* YbMnSb2 (P4/nmm, No. 129), Fe dopant on a Mn site, substituted fraction x = 1/8: HSE (remark: 4f levels left out) calculated E_gap (HOMO-LUMO) 0.000 eV
* Sn3Ge2Si3 (P3m1, No. 156), neutral missing Si atom (site 2 of 3), 32 atoms per supercell: HSE calculated E_gap (HOMO-LUMO) 0.000 eV
* SnBi4S7 (P-3m1, No. 164), P dopant on a S site (site 2 of 4), substituted fraction x = 1/21: LDA (remark: doubtful: the moment doesn't fit the electron count, so bands are partly filled on this k-mesh) calculated E_gap (HOMO-LUMO) 0.000 eV
* Mg2NiO4 (Imma), Pt substituting for Ni, 1 in 4: r2SCAN+rVV10 calculated E_gap (HOMO-LUMO) 0.192 eV